- gaseous RuF3, name: ruthenium trifluoride: PBE0-D3(BJ)//ωB97X-D3(BJ) (remark: not checked against measurements) IP_vert 10.87 eV, vertical electron affinity 2.38 eV, adiabatic electron affinity (AEA) 2.79 eV, vertical photodetachment energy of the anion 3.74 eV
- orthorhombic PtScGe (Pnma, #62), r²SCAN meta-GGA geometry, axes labelled c, a, b from longest to shortest: HSE06 a-axis ρ₀λ figure of merit in the constant-mean-free-path approximation 22.1 ×10⁻¹⁶ Ω m², ρ₀λ product along b (constant mean free path approximation) 11.3 ×10⁻¹⁶ Ω m², resistivity–mean free path product for transport along c, constant-λ approximation 31.2 ×10⁻¹⁶ Ω m², ρλ (constant λ, from direction-averaged σ) 18.1 ×10⁻¹⁶ Ω m²
- the gas-phase dissociative ionization e⁻ + ZnHCl → ZnH⁺ + Cl + 2 e⁻: B2GP-PLYP-D3(BJ)//ωB97X-D3(BJ) (remark: not checked against measurements) thermochemical onset at 0 K 12.44 eV
- As-doped Si₃Ge (P-4m2, 1.56% of Ge sites substituted, 1.9×10²⁰ cm⁻³), ordered alloy, periodic dopants in charge state q = 0, undoped lattice parameters from r2SCAN, w/o SOC: r2SCAN (remark: not checked against measurements) Fermi level position above the conduction band edge of the undoped host in the rigid-band approximation (RBA) at the same electron count 0.226 eV, rigid-band density of states at the Fermi level of the undoped host at the same electron concentration 2.1e+21 per eV per cm³